Relaxed structures from a DFT study of interstitial H near the interface of amorphous HfO2 on amorphous In2O3

They can include metastable forms and reference structures, such as a clean host or a free molecule. Learned potentials proposed many of the starting structures, and made any amorphous part.

A periodic cell (HHf40In52O158, charge -2, net moment 1 μB), relaxed in r2SCAN:
251
Lattice="11 0 0 0 11 0 0 0 26.2338" pbc="T T T"
O 10.87 9.5 0.001
Hf 7.706 8.141 0.244
Hf 5.554 5.512 0.322
O 9.514 7.167 0.282
O 5.815 9.482 0.256
O 10.965 4.566 0.379
O 3.856 6.465 0.515
O 1.038 0.856 0.558
In 1.773 5.694 0.62
In 9.82 0.236 0.675
O 7.72 0.843 0.74
O 2.697 3.685 0.98
O 2.773 9.716 1.099
In 5.718 0.352 1.41
In 0.727 2.915 1.402
In 4.279 8.309 1.412
O 3.77 1.294 1.601
O 6.44 7.194 1.608
O 8.647 9.345 1.686
O 9.855 2.009 1.918
In 10.721 8.348 1.915
In 7.899 2.949 2.054
O 5.591 4.62 2.089
O 1.53 7.296 2.06
In 2.098 0.179 2.456
O 6.105 2.032 2.633
In 4.199 3.096 2.69
O 0.998 4.79 2.84
O 8.27 4.877 2.821
O 0.182 10.209 3.032
O 1.321 1.981 3.272
O 5.615 10.211 3.25
In 6.509 5.982 3.437
O 4.257 7.547 3.393
In 7.5 9.278 3.392
In 10.126 5.367 3.571
In 2.366 6.5 3.776
O 10.083 7.494 3.769
In 10.228 1.529 3.968
O 8.21 2.189 4.135
O 3.513 4.555 4.133
O 7.193 7.618 4.482
O 2.65 10.623 4.494
In 6.318 1.024 4.616
O 4.334 2.046 4.648
In 1.61 3.636 4.605
O 10.467 3.511 4.805
In 4.214 9.109 4.849
O 7.909 10.576 4.948
In 0.751 9.646 5.029
O 2.22 8.114 5.253
O 6.403 5.046 5.396
O 1.322 5.637 5.503
O 9.181 5.527 5.595
O 10.649 0.506 5.697
In 8.233 3.638 5.667
In 8.974 7.556 5.676
In 4.782 3.75 5.832
In 3.195 0.911 6.147
O 5.055 10.708 6.188
O 6.632 2.407 6.284
O 1.819 2.589 6.397
O 10.352 8.953 6.487
O 4.586 7.961 6.632
In 10.798 4.947 6.841
In 8.909 10.55 6.756
In 2.633 6.797 6.954
In 5.999 6.411 7.137
O 4.156 5.24 7.205
O 7.571 8.074 7.158
O 9.67 3.198 7.437
In 0.288 1.629 7.497
O 4.181 2.358 7.505
O 1.845 10.936 7.598
In 5.671 9.402 7.93
In 5.993 1.474 8.054
O 1.539 5.072 8.081
O 9.986 6.431 8.149
O 7.345 10.825 8.201
O 10.064 0.183 8.427
In 2.948 3.678 8.546
O 7.325 5.305 8.521
O 1.639 7.779 8.491
In 0.363 9.412 8.564
In 8.237 7.274 9.031
O 4.672 0.017 9.125
O 5.886 7.636 9.061
O 1.463 2.229 9.295
O 6.915 2.652 9.431
In 8.85 3.636 9.373
In 0.572 6.215 9.511
In 2.615 0.433 9.578
O 9.575 8.908 9.683
O 4.119 4.282 10.098
In 6.133 4.513 10.098
O 10.569 4.499 10.211
In 8.489 10.963 10.162
O 1.404 9.974 10.422
O 9.515 1.88 10.616
O 6.526 9.795 10.863
In 0.412 2.77 11.117
O 7.973 7.269 11.132
In 5.279 0.496 11.218
In 5.651 7.894 11.154
O 3.415 1.342 11.317
O 7.93 4.345 11.303
O 3.558 7.333 11.278
O 0.556 7.046 11.395
O 5.776 5.833 11.73
In 9.749 8.233 11.725
O 7.172 1.066 11.827
O 1.879 4.3 11.821
In 2.021 8.577 11.838
In 3.727 5.321 11.945
O 8.958 10.147 12.145
In 8.37 2.638 12.39
In 7.689 5.91 12.728
In 0.279 5.397 12.787
O 0.877 1.48 12.852
O 10.266 3.628 12.943
H 5.167 10.863 13.013
In 2.884 2.389 13.097
In 7.028 10.212 13.146
O 4.512 3.643 13.152
O 0.261 8.995 13.21
O 5.964 8.35 13.255
O 9.581 6.764 13.351
O 3.155 9.052 13.535
In 10.344 10.851 13.511
O 9.229 1.538 14.03
O 7.152 3.34 14.086
O 4.072 6.023 14.202
O 1.61 3.814 14.39
O 0.917 6.372 14.549
O 6.911 5.875 14.644
O 3.544 1.078 14.656
Hf 0.098 2.571 14.662
Hf 4.534 8.044 14.707
Hf 5.441 4.281 14.804
O 8.944 9.252 14.829
In 2.217 10.42 14.77
Hf 10.507 7.832 14.993
O 6.924 0.315 15.093
O 0.464 0.475 15.229
Hf 2.473 5.453 15.516
Hf 7.921 2.199 15.6
O 9.64 3.622 15.648
O 1.133 8.787 15.708
O 6.135 8.332 15.901
O 3.639 3.84 15.974
O 3.842 9.748 16.048
Hf 4.896 0.611 16.153
O 5.904 2.59 16.253
O 9.348 6.514 16.268
O 3.323 7.17 16.317
Hf 7.207 6.821 16.455
Hf 8.172 10.11 16.533
O 9.121 0.9 16.615
O 0.858 2.416 16.668
O 5.715 5.379 16.723
O 10.17 9.706 17.193
Hf 9.406 4.705 17.292
Hf 2.284 8.533 17.349
O 1.73 5.048 17.358
O 6.243 10.675 17.426
Hf 0.071 0.67 17.456
O 8.017 3.235 17.488
O 3.696 1.17 17.634
Hf 2.561 3.083 17.635
O 7.974 8.379 17.729
O 1.643 10.427 17.849
Hf 6.231 3.999 18.003
O 0.683 7.488 18.133
O 7.682 5.624 18.252
O 4.401 3.429 18.568
O 10.611 4.436 18.801
Hf 9.989 8.61 18.87
O 8.393 10.43 18.883
O 1.505 1.626 19.005
O 10.074 1.541 19.078
Hf 6.545 9.683 19.109
O 3.212 9.008 19.187
Hf 2.945 0.135 19.368
Hf 1.216 5.809 19.351
O 5.868 7.818 19.357
O 2.125 3.871 19.621
O 3.158 6.23 19.591
O 9.052 7.184 19.938
O 4.976 10.744 19.9
Hf 0.244 2.906 20.135
O 6.142 4.464 20.088
Hf 7.157 6.392 20.221
O 10.506 9.915 20.286
Hf 8.921 0.602 20.457
Hf 4.093 3.655 20.525
Hf 4.033 7.647 20.509
O 7.199 1.796 20.621
O 0.495 7.435 20.622
O 3.67 1.694 20.81
O 7.141 10.22 21.097
O 0.301 4.911 21.176
O 1.955 10.714 21.219
O 8.439 5.121 21.312
O 9.584 2.486 21.365
O 5.489 6.648 21.514
Hf 5.626 0.764 21.555
Hf 9.906 6.523 21.842
Hf 0.864 9.081 21.752
Hf 7.453 3.481 21.852
O 1.096 2.454 21.995
O 3.199 4.71 21.976
O 7.802 7.583 22.016
O 2.792 8.036 22.047
O 5.376 2.848 22.165
O 9.308 0.114 22.403
O 10.015 8.517 22.651
O 4.26 10.905 22.737
Hf 2.484 1.053 22.814
Hf 8.034 9.546 22.895
Hf 1.323 4.439 23.011
O 6.466 4.778 23.209
O 0.663 6.457 23.186
Hf 10.234 1.771 23.301
Hf 6.49 6.799 23.392
O 6.78 0.308 23.542
O 8.211 2.756 23.527
Hf 4.441 4.39 23.618
O 6.144 8.822 23.648
O 0.821 0.573 23.814
O 3 2.81 23.81
O 1.162 9.018 23.833
O 9.224 6.27 23.903
O 10.754 3.649 23.991
O 4.567 6.429 23.983
Hf 2.62 7.292 24.027
O 2.504 5.213 24.491
Hf 5.027 10.296 24.56
Hf 10.462 7.866 24.701
O 8.562 8.997 24.809
O 3.141 0.435 24.863
O 3.513 8.909 24.924
O 9.381 1.119 25.046
Hf 7.438 1.745 25.123
In 9.378 4.725 25.314
O 6.91 6.544 25.419
O 4.971 3.891 25.512
O 5.478 1.134 25.594
O 1.254 7.326 25.604
Hf 1.769 10.111 25.552
In 3.541 2.249 25.882
O 7.825 3.573 26.168

A periodic cell (HHf40In52O158, charge +1), relaxed in r2SCAN:
251
Lattice="11 0 0 0 11 0 0 0 26.2338" pbc="T T T"
O 10.882 9.491 0.006
Hf 7.719 8.133 0.221
Hf 5.576 5.479 0.313
O 9.527 7.159 0.286
O 5.83 9.469 0.265
O 10.966 4.574 0.4
O 3.883 6.443 0.518
O 1.055 0.839 0.566
In 1.798 5.681 0.566
In 9.828 0.227 0.657
O 7.719 0.876 0.757
O 2.703 3.676 0.991
O 2.781 9.683 1.118
In 5.712 0.343 1.397
In 0.74 2.909 1.401
In 4.296 8.287 1.39
O 3.768 1.278 1.595
O 6.485 7.178 1.618
O 8.661 9.357 1.662
O 9.888 1.995 1.905
In 10.734 8.325 1.884
In 7.903 2.865 2.032
O 5.573 4.611 2.095
O 1.526 7.243 2.062
In 2.109 0.162 2.451
O 6.08 2.019 2.649
In 4.182 3.079 2.688
O 0.97 4.748 2.881
O 0.193 10.187 3.044
O 8.188 4.694 3.129
O 5.608 10.177 3.243
O 1.342 1.96 3.29
In 7.497 9.227 3.338
O 4.289 7.482 3.389
In 6.378 6.011 3.451
In 10.121 5.367 3.582
O 10.049 7.481 3.739
In 2.361 6.444 3.767
In 10.271 1.469 3.944
O 8.23 1.993 4.082
O 3.487 4.532 4.148
O 7.172 7.606 4.476
O 2.663 10.578 4.51
In 6.31 0.965 4.584
In 1.572 3.61 4.633
O 4.315 2.024 4.654
O 10.414 3.455 4.832
In 4.227 9.067 4.831
In 0.769 9.584 5.004
O 7.875 10.46 4.954
O 2.236 8.058 5.239
In 8.171 3.689 5.343
O 6.334 5.074 5.407
O 1.282 5.602 5.533
O 9.185 5.52 5.628
O 10.718 0.485 5.702
In 8.946 7.545 5.653
In 4.75 3.739 5.824
In 3.186 0.891 6.147
O 6.664 2.45 6.205
O 5.082 10.722 6.169
O 1.828 2.586 6.433
O 10.358 8.917 6.463
O 4.594 7.949 6.633
In 8.988 10.58 6.664
In 10.745 4.88 6.884
In 2.597 6.748 6.952
O 4.135 5.229 7.236
In 5.983 6.374 7.163
O 7.555 7.938 7.169
In 0.322 1.628 7.544
O 4.194 2.369 7.492
O 9.705 3.123 7.549
O 1.883 10.942 7.65
In 6.013 1.433 7.894
In 5.71 9.382 7.859
O 1.5 5.036 8.122
O 7.401 10.809 8.079
O 9.957 6.367 8.201
O 10.114 0.131 8.408
O 1.642 7.738 8.502
In 0.425 9.39 8.549
In 2.94 3.666 8.551
O 7.261 5.18 8.611
O 4.708 10.994 9.037
In 8.237 7.217 9.061
O 5.938 7.695 9.098
O 1.491 2.2 9.384
In 8.766 3.642 9.383
In 2.683 0.407 9.649
O 6.601 2.401 9.649
In 0.555 6.197 9.555
O 9.639 8.831 9.67
In 8.635 10.811 9.987
O 4.031 4.283 10.166
In 6.033 4.476 10.188
O 10.468 4.519 10.237
O 1.38 10.001 10.443
O 9.322 1.855 10.629
O 6.702 10.036 10.843
In 5.587 0.854 10.882
In 0.293 2.825 11.093
O 7.961 7.339 11.167
O 3.602 7.472 11.235
In 5.71 8.048 11.151
O 7.829 4.269 11.326
O 3.605 1.194 11.41
O 0.58 7.049 11.441
O 5.774 5.95 11.706
O 1.86 4.371 11.815
In 9.771 8.242 11.775
In 2.024 8.617 11.857
In 3.712 5.494 11.961
O 9.083 10.268 12.026
O 6.725 1.18 12.545
In 8.275 2.589 12.459
In 7.689 5.901 12.728
O 0.917 1.565 12.756
In 2.862 2.6 12.864
O 10.222 3.649 12.939
In 0.252 5.439 12.9
O 4.541 3.747 13.107
O 5.864 8.688 13.188
In 7.258 10.245 13.206
O 0.256 9.026 13.261
In 10.502 10.969 13.338
O 9.547 6.785 13.374
O 3.175 9.153 13.519
H 4.203 0.615 13.62
O 9.26 1.525 14.034
O 7.233 3.475 14.204
O 3.975 6.128 14.151
O 3.755 1.05 14.367
O 1.603 3.873 14.359
Hf 0.105 2.622 14.648
O 6.733 6.025 14.571
O 0.813 6.406 14.696
Hf 4.556 8.118 14.705
O 8.794 9.294 14.657
Hf 5.435 4.312 14.809
In 2.228 10.407 14.832
Hf 10.463 7.981 15.108
O 6.918 0.331 15.153
O 0.533 0.523 15.158
Hf 2.46 5.522 15.532
Hf 7.954 2.196 15.641
O 9.677 3.613 15.688
O 1.22 8.788 15.718
O 6.197 8.431 15.846
O 3.627 3.865 15.937
O 3.92 9.835 15.987
Hf 5.005 0.607 16.252
O 5.917 2.591 16.27
O 9.247 6.523 16.255
O 3.372 7.227 16.338
Hf 7.164 6.829 16.447
Hf 8.119 10.051 16.476
O 9.163 0.814 16.605
O 0.886 2.425 16.648
O 5.719 5.361 16.713
O 10.069 9.348 16.9
Hf 9.398 4.732 17.312
Hf 0.102 0.742 17.437
O 1.762 5.07 17.375
Hf 2.24 8.479 17.426
O 8.042 3.219 17.508
O 6.282 10.737 17.497
O 3.649 1.169 17.57
Hf 2.578 3.131 17.647
O 7.848 8.365 17.761
O 1.558 10.396 17.859
Hf 6.247 3.986 18.014
O 0.65 7.462 18.146
O 7.663 5.616 18.252
O 4.412 3.41 18.564
O 10.624 4.438 18.796
Hf 9.911 8.608 18.817
O 8.5 10.363 18.828
O 1.516 1.648 18.975
O 10.094 1.542 19.059
Hf 6.592 9.657 19.14
O 3.193 9.031 19.199
Hf 2.936 0.138 19.381
Hf 1.214 5.806 19.393
O 5.854 7.828 19.385
O 2.142 3.88 19.638
O 3.151 6.271 19.563
O 9.069 7.173 19.91
O 4.984 10.726 19.89
Hf 0.253 2.907 20.147
O 6.143 4.451 20.088
Hf 7.156 6.381 20.227
O 10.525 9.878 20.244
Hf 8.952 0.581 20.443
Hf 4.106 3.645 20.533
Hf 4.039 7.654 20.521
O 7.22 1.775 20.605
O 0.527 7.39 20.665
O 3.68 1.681 20.791
O 7.194 10.213 21.063
O 0.298 4.883 21.194
O 1.952 10.722 21.206
O 8.444 5.109 21.296
O 9.595 2.463 21.359
Hf 5.634 0.757 21.541
O 5.489 6.629 21.515
Hf 0.863 9.073 21.735
Hf 7.467 3.465 21.843
Hf 9.914 6.507 21.849
O 1.105 2.439 21.996
O 3.209 4.704 21.981
O 7.811 7.57 21.997
O 2.801 8.04 22.055
O 5.387 2.829 22.154
O 9.339 0.092 22.382
O 10.024 8.5 22.642
O 4.27 10.896 22.728
Hf 2.487 1.039 22.822
Hf 8.057 9.531 22.891
Hf 1.334 4.419 23.029
O 6.474 4.76 23.203
O 0.658 6.43 23.219
Hf 10.245 1.753 23.3
Hf 6.503 6.782 23.387
O 6.797 0.303 23.52
O 8.228 2.763 23.532
Hf 4.454 4.379 23.619
O 6.169 8.812 23.643
O 0.829 0.564 23.826
O 3.001 2.803 23.812
O 1.169 9.012 23.823
O 9.216 6.259 23.899
O 10.773 3.62 24.011
O 4.581 6.413 23.986
Hf 2.637 7.29 24.02
O 2.512 5.207 24.513
Hf 5.039 10.285 24.542
Hf 10.481 7.851 24.691
O 8.589 8.991 24.8
O 3.151 0.415 24.864
O 3.533 8.895 24.929
O 9.366 1.092 25.034
Hf 7.438 1.743 25.108
In 9.394 4.705 25.301
O 6.915 6.538 25.418
O 4.982 3.863 25.512
O 5.488 1.113 25.584
O 1.282 7.353 25.611
Hf 1.783 10.084 25.552
In 3.539 2.233 25.876
O 7.83 3.585 26.189

A periodic cell (HHf40In52O158, charge -1), relaxed in r2SCAN:
251
Lattice="11 0 0 0 11 0 0 0 26.2338" pbc="T T T"
O 10.887 9.488 0.031
Hf 7.722 8.148 0.232
Hf 5.582 5.489 0.331
O 9.522 7.151 0.278
O 5.83 9.472 0.269
O 10.984 4.571 0.431
O 3.894 6.458 0.532
In 9.822 0.224 0.626
O 1.063 0.828 0.564
In 1.803 5.701 0.619
O 7.725 0.86 0.739
O 2.719 3.684 0.993
O 2.803 9.684 1.112
In 5.725 0.343 1.403
In 0.763 2.897 1.41
In 4.318 8.292 1.439
O 3.78 1.281 1.605
O 6.508 7.195 1.656
O 8.674 9.343 1.688
O 9.9 1.967 1.882
In 10.745 8.335 1.928
In 7.934 2.87 2.049
O 5.588 4.609 2.102
O 1.546 7.272 2.103
In 2.128 0.143 2.457
O 6.105 2.02 2.631
In 4.195 3.081 2.708
O 1.048 4.771 2.886
O 8.282 4.749 2.962
O 0.234 10.161 3.107
O 5.635 10.157 3.228
O 1.369 1.946 3.267
In 6.533 5.926 3.446
O 4.28 7.507 3.409
In 7.493 9.165 3.358
In 10.171 5.305 3.601
O 10.036 7.418 3.722
In 2.384 6.45 3.82
In 10.283 1.398 3.905
O 8.246 2.002 4.087
O 3.508 4.53 4.172
O 7.196 7.551 4.529
O 2.727 10.545 4.475
In 6.349 0.963 4.57
O 4.36 2.039 4.644
In 1.582 3.6 4.649
O 10.431 3.397 4.699
In 4.278 9.055 4.87
O 7.904 10.429 4.939
In 0.869 9.608 5.112
O 2.301 8.027 5.332
O 6.484 4.974 5.375
In 8.328 3.568 5.536
O 1.293 5.567 5.587
In 9.026 7.479 5.637
O 10.656 0.413 5.67
O 9.303 5.46 5.702
In 4.797 3.74 5.844
In 3.217 0.883 6.098
O 5.137 10.764 6.142
O 6.685 2.405 6.216
O 1.778 2.436 6.331
O 10.421 8.836 6.479
O 4.739 7.979 6.641
In 8.975 10.448 6.687
In 2.691 6.651 7.021
In 10.834 4.914 7.074
O 4.308 5.292 7.149
In 6.126 6.363 7.075
O 7.694 7.908 7.206
O 9.645 3.083 7.376
In 0.28 1.52 7.46
O 4.17 2.362 7.491
O 1.874 10.784 7.48
In 5.977 1.338 7.817
In 5.784 9.309 7.926
O 1.699 4.886 8.143
O 7.407 10.764 8.09
O 10.131 0.009 8.384
O 10.188 6.463 8.355
O 7.392 5.152 8.536
O 1.765 7.629 8.587
In 0.381 9.166 8.582
In 2.98 3.403 8.87
O 4.694 10.87 8.942
In 8.342 7.128 9.11
O 6.037 7.61 9.145
O 1.355 2.03 9.256
In 8.769 3.454 9.307
In 2.648 0.267 9.45
O 6.624 2.409 9.536
In 0.838 5.973 9.733
O 9.584 8.858 9.762
O 10.556 4.257 9.934
O 4.129 4.594 10.024
In 6.122 4.543 10.119
In 8.639 10.779 10.053
O 1.435 9.916 10.396
O 9.388 1.742 10.576
O 3.585 1.792 10.64
In 5.523 0.895 10.725
O 6.663 10.086 10.795
In 0.445 2.757 11.093
O 7.923 4.266 11.224
O 7.952 7.26 11.206
In 5.694 7.928 11.187
O 3.593 7.401 11.341
O 1.742 4.698 11.445
O 0.459 7.119 11.423
O 5.8 5.832 11.801
In 9.682 8.262 11.845
In 1.979 8.563 11.893
In 3.704 5.369 11.982
H 7.083 1.365 12.085
O 8.792 10.214 12.254
In 8.395 2.585 12.357
O 4.914 0.407 12.632
O 1.255 1.705 12.779
In 3.394 1.872 12.847
O 10.288 3.612 12.798
In 7.725 5.797 12.75
In 0.316 5.432 12.886
O 4.41 3.657 13.136
In 6.74 10.412 13.068
O 5.852 8.531 13.212
O 0.161 9.034 13.264
O 9.577 6.693 13.416
O 3.068 9.063 13.595
In 10.02 10.69 13.853
O 9.294 1.609 13.999
O 7.164 3.42 14.03
O 4.098 6.059 14.226
O 1.459 4.126 14.33
Hf 0.233 2.599 14.538
O 1.043 6.593 14.498
O 6.911 5.92 14.646
Hf 4.503 8.104 14.745
O 3.434 1.137 14.835
Hf 5.406 4.325 14.78
In 2.171 10.444 14.813
O 8.947 9.195 14.979
O 6.926 0.356 15.056
Hf 10.538 7.799 15.051
O 0.434 0.518 15.166
Hf 2.473 5.51 15.523
Hf 7.951 2.268 15.556
O 9.701 3.63 15.595
O 1.071 8.87 15.79
O 3.61 3.881 15.949
O 6.142 8.361 15.889
O 3.837 9.776 16.072
Hf 4.879 0.669 16.195
O 5.908 2.638 16.211
O 9.374 6.514 16.294
O 3.31 7.235 16.33
Hf 7.217 6.851 16.451
O 9.114 0.935 16.559
O 0.927 2.442 16.575
Hf 8.133 10.157 16.61
O 5.71 5.411 16.706
Hf 9.442 4.695 17.253
O 10.159 9.82 17.294
Hf 0.075 0.74 17.443
O 8.024 3.266 17.435
O 1.713 5.09 17.361
Hf 2.287 8.593 17.378
O 6.209 10.679 17.429
Hf 2.559 3.132 17.627
O 3.731 1.226 17.7
O 7.99 8.401 17.76
O 1.661 10.501 17.841
Hf 6.24 4.038 17.987
O 0.678 7.525 18.142
O 7.686 5.64 18.239
O 4.396 3.514 18.552
O 10.613 4.45 18.798
Hf 10.005 8.621 18.889
O 8.315 10.525 18.872
O 1.487 1.686 18.977
O 10.064 1.577 19.063
Hf 6.507 9.716 19.143
O 3.196 9.054 19.217
Hf 2.933 0.186 19.386
Hf 1.209 5.839 19.358
O 5.857 7.841 19.363
O 2.123 3.909 19.629
O 3.148 6.266 19.595
O 9.057 7.192 19.949
O 4.96 10.78 19.925
Hf 0.237 2.941 20.139
O 6.152 4.485 20.082
Hf 7.161 6.412 20.208
O 10.467 9.94 20.308
Hf 8.914 0.632 20.453
Hf 4.088 3.697 20.517
Hf 4.028 7.672 20.521
O 7.19 1.823 20.634
O 0.49 7.474 20.629
O 3.658 1.739 20.813
O 7.13 10.239 21.115
O 0.294 4.942 21.184
O 1.93 10.758 21.224
O 8.43 5.15 21.324
O 9.579 2.513 21.362
O 5.491 6.665 21.514
Hf 5.623 0.8 21.575
Hf 0.855 9.116 21.766
Hf 7.445 3.511 21.856
Hf 9.9 6.548 21.85
O 1.088 2.487 22.006
O 3.194 4.735 21.986
O 7.804 7.611 22.022
O 2.786 8.067 22.055
O 5.369 2.881 22.172
O 9.297 0.145 22.407
O 10.016 8.539 22.666
O 4.252 10.928 22.745
Hf 2.472 1.078 22.827
Hf 8.042 9.567 22.9
Hf 1.319 4.46 23.022
O 6.465 4.797 23.226
O 0.666 6.48 23.202
Hf 10.23 1.801 23.295
Hf 6.486 6.815 23.387
O 6.773 0.338 23.546
O 8.208 2.782 23.53
Hf 4.439 4.405 23.62
O 6.162 8.842 23.668
O 0.809 0.597 23.814
O 2.999 2.827 23.825
O 1.164 9.037 23.846
O 9.228 6.287 23.914
O 10.755 3.673 24.015
O 4.561 6.446 23.972
Hf 2.625 7.308 24.026
O 2.502 5.229 24.511
Hf 5.028 10.309 24.556
Hf 10.475 7.874 24.705
O 8.589 9.03 24.826
O 3.137 0.441 24.875
O 3.526 8.917 24.922
O 9.369 1.14 25.036
Hf 7.434 1.774 25.117
In 9.402 4.757 25.35
O 6.898 6.567 25.428
O 4.985 3.891 25.513
O 5.481 1.137 25.602
O 1.274 7.348 25.624
Hf 1.792 10.099 25.573
In 3.553 2.25 25.887
O 7.835 3.602 26.194

A periodic cell (HHf40In52O158, charge -1), relaxed in r2SCAN:
251
Lattice="11 0 0 0 11 0 0 0 26.2338" pbc="T T T"
O 10.893 9.501 0.021
Hf 7.725 8.158 0.211
Hf 5.611 5.475 0.333
O 9.53 7.167 0.274
O 5.841 9.476 0.267
O 10.995 4.582 0.415
In 1.822 5.702 0.542
O 3.919 6.445 0.53
In 9.841 0.24 0.624
O 1.075 0.834 0.575
O 7.733 0.882 0.745
O 2.723 3.685 0.998
O 2.803 9.667 1.121
In 5.729 0.347 1.396
In 0.767 2.921 1.432
In 4.335 8.286 1.416
O 3.778 1.272 1.599
O 6.528 7.19 1.657
O 8.673 9.355 1.674
O 9.913 1.983 1.889
In 10.725 8.319 1.905
In 7.933 2.858 2.048
O 5.582 4.605 2.114
O 1.507 7.226 2.073
In 2.127 0.14 2.455
O 6.097 2.02 2.641
In 4.184 3.068 2.701
O 1.015 4.732 2.904
O 8.255 4.701 3.062
O 0.212 10.163 3.089
O 5.641 10.15 3.219
O 1.373 1.936 3.297
In 7.502 9.152 3.34
O 4.261 7.483 3.39
In 6.5 5.928 3.46
In 10.162 5.317 3.633
O 9.998 7.434 3.73
In 2.36 6.418 3.782
In 10.289 1.387 3.909
O 8.25 1.949 4.072
O 3.493 4.501 4.182
O 7.146 7.562 4.524
O 2.698 10.528 4.488
In 6.34 0.918 4.553
O 4.336 1.982 4.636
O 10.418 3.385 4.741
In 1.565 3.586 4.677
In 4.249 9.019 4.852
O 7.901 10.395 4.954
In 0.817 9.58 5.076
O 2.249 8.014 5.279
O 6.416 4.977 5.404
In 8.302 3.547 5.491
O 1.239 5.567 5.559
O 10.697 0.426 5.691
O 9.238 5.459 5.696
In 8.957 7.487 5.654
In 4.797 3.687 5.813
In 3.203 0.842 6.119
O 5.118 10.67 6.141
O 6.688 2.356 6.19
O 1.817 2.512 6.437
O 10.371 8.845 6.479
O 4.634 7.885 6.632
In 8.983 10.499 6.69
In 2.619 6.682 6.984
In 10.748 4.888 7.056
In 6.027 6.292 7.14
O 4.183 5.165 7.228
O 7.601 7.843 7.208
O 4.215 2.302 7.444
O 9.612 3.034 7.381
In 0.319 1.517 7.528
O 1.876 10.824 7.534
In 5.998 1.288 7.812
In 5.73 9.264 7.897
O 1.594 4.969 8.106
O 7.393 10.695 8.105
O 10.117 6.44 8.337
O 10.113 0.036 8.41
O 7.291 5.075 8.546
In 2.956 3.533 8.55
O 1.702 7.638 8.569
In 0.324 9.172 8.587
O 4.679 10.89 8.936
In 8.278 7.071 9.094
O 5.93 7.542 9.096
O 1.511 2.068 9.334
In 8.699 3.385 9.31
In 2.643 0.239 9.55
O 6.628 2.307 9.539
In 0.751 5.976 9.727
O 9.511 8.832 9.737
O 10.511 4.205 9.849
In 6.045 4.405 10.134
In 8.571 10.726 10.078
O 4.058 4.074 10.185
O 1.34 9.886 10.381
O 9.295 1.691 10.624
In 5.554 0.786 10.774
O 6.548 9.927 10.837
In 0.36 2.778 11.085
In 5.66 7.865 11.144
O 7.861 4.186 11.22
O 7.938 7.16 11.167
O 3.591 1.02 11.281
O 3.534 7.348 11.256
O 1.684 4.705 11.441
O 0.403 7.102 11.419
O 5.744 5.766 11.719
In 9.627 8.225 11.832
In 1.942 8.541 11.849
In 3.664 5.348 11.967
O 8.773 10.162 12.245
In 8.261 2.515 12.385
O 6.622 1.204 12.465
O 1.068 1.681 12.76
O 10.219 3.652 12.793
In 7.671 5.751 12.76
In 0.264 5.431 12.897
In 3.101 2.171 12.963
O 4.445 3.676 13.136
O 5.957 8.302 13.157
O 0.146 9.021 13.245
In 6.797 10.245 13.242
O 9.519 6.716 13.421
O 3.076 9.08 13.502
In 10.05 10.724 13.795
O 9.284 1.63 13.995
O 7.222 3.54 14.051
O 1.554 4.038 14.229
O 4.085 6.08 14.177
H 5.193 10.306 14.335
Hf 0.174 2.63 14.556
O 0.955 6.511 14.557
O 3.497 1.083 14.662
O 6.897 5.976 14.677
Hf 4.534 8.193 14.707
In 2.154 10.434 14.739
Hf 5.426 4.373 14.802
Hf 10.497 7.828 15.038
O 8.938 9.281 14.991
O 0.455 0.538 15.138
O 7.07 0.473 15.226
Hf 2.489 5.52 15.493
Hf 7.97 2.331 15.576
O 9.738 3.725 15.604
O 1.043 8.876 15.763
O 3.628 3.885 15.914
O 6.113 8.382 15.914
Hf 4.945 0.575 16.055
O 3.705 9.774 16.117
O 5.93 2.691 16.195
O 9.352 6.587 16.322
O 3.322 7.243 16.262
O 0.961 2.461 16.546
Hf 7.198 6.901 16.483
O 9.218 1.043 16.575
O 5.698 5.439 16.729
Hf 8.182 10.28 16.666
Hf 9.446 4.758 17.273
O 1.771 5.093 17.348
Hf 2.322 8.615 17.33
O 10.157 9.871 17.349
O 6.136 10.606 17.399
Hf 0.116 0.773 17.452
O 8.055 3.307 17.458
O 3.727 1.196 17.582
Hf 2.609 3.117 17.594
O 8.005 8.475 17.811
O 1.621 10.467 17.906
Hf 6.248 4.047 17.981
O 0.704 7.497 18.104
O 7.686 5.67 18.246
O 4.426 3.468 18.553
O 10.645 4.468 18.785
O 8.216 10.743 18.816
O 1.538 1.713 18.948
Hf 10.075 8.574 18.874
O 10.124 1.584 19.089
Hf 6.52 9.729 19.125
O 3.249 9.052 19.169
Hf 2.976 0.205 19.323
Hf 1.254 5.841 19.328
O 5.88 7.839 19.356
O 2.152 3.918 19.621
O 3.193 6.255 19.595
O 9.084 7.177 19.941
O 4.976 10.798 19.918
Hf 0.272 2.959 20.134
O 6.157 4.503 20.084
Hf 7.173 6.425 20.208
O 10.409 9.927 20.298
Hf 8.925 0.66 20.444
Hf 4.1 3.715 20.512
Hf 4.048 7.69 20.497
O 0.51 7.504 20.591
O 7.199 1.851 20.663
O 3.68 1.751 20.805
O 7.151 10.249 21.105
O 0.317 4.96 21.173
O 1.933 10.776 21.188
O 8.444 5.159 21.331
O 9.597 2.533 21.364
O 5.501 6.683 21.513
Hf 5.631 0.818 21.561
Hf 0.86 9.145 21.741
Hf 9.921 6.555 21.833
Hf 7.453 3.531 21.868
O 1.11 2.504 21.996
O 3.203 4.747 21.993
O 7.818 7.619 22.016
O 2.796 8.093 22.028
O 5.37 2.901 22.183
O 9.309 0.16 22.411
O 10.029 8.546 22.656
O 4.264 10.94 22.739
Hf 2.482 1.084 22.806
Hf 8.059 9.579 22.881
Hf 1.333 4.472 23.012
O 6.473 4.814 23.238
O 0.69 6.499 23.181
Hf 10.242 1.812 23.289
Hf 6.482 6.835 23.374
O 8.224 2.814 23.548
O 6.786 0.356 23.55
Hf 4.45 4.41 23.619
O 6.176 8.858 23.665
O 0.82 0.613 23.799
O 3.005 2.832 23.824
O 1.178 9.06 23.821
O 9.257 6.295 23.912
O 10.773 3.683 24.007
O 4.559 6.457 23.955
Hf 2.636 7.327 23.989
O 2.499 5.244 24.52
Hf 5.037 10.324 24.544
Hf 10.485 7.89 24.687
O 8.601 9.039 24.814
O 3.141 0.438 24.871
O 3.541 8.921 24.915
O 9.379 1.16 25.04
Hf 7.441 1.78 25.111
In 9.408 4.751 25.33
O 6.9 6.578 25.42
O 4.984 3.892 25.516
O 5.486 1.144 25.604
O 1.296 7.391 25.603
Hf 1.804 10.087 25.569
In 3.544 2.248 25.88
O 7.826 3.629 26.209
